Simulation summary

Formula	Theory	Remark	ΔEv (YSc₀.₅Lu₀.₅O₃ relative to LaScO₃) [eV]
YSc0.5Lu0.5O3/LaScO3 on KNbO3(001)	a dielectric-dependent hybrid + spin-orbit coupling	the hole barrier from the first layer into the second missed its lab check	0.058